DFT results

TlSmTe2 in No. 166 was studied in r2SCAN+rVV10, where its bulk modulus equals 35 GPa.

Ca3Mn2Si3O12 in No. 88 was studied in r2SCAN+U, where its bulk modulus equals 149 GPa.

Within r2SCAN, ScAuGe in No. 186 is found to have a bulk modulus of 112 GPa.

Within r2SCAN, Zr2BSe in No. 166 (no spin) is found to have a bulk modulus of 134 GPa.

Ni3Pd3BAs2 in P-62m was studied in r2SCAN, where its bulk modulus equals 180 GPa.

TiMoNi2B2 in No. 11 was studied in r2SCAN, where its bulk modulus equals 271 GPa.

CsAgCdO2 in P2/c was studied in r2SCAN+rVV10, where its bulk modulus equals 36 GPa.

Ti3C2O2 in No. 166 was studied in r2SCAN+rVV10, where its bulk modulus equals 113 GPa.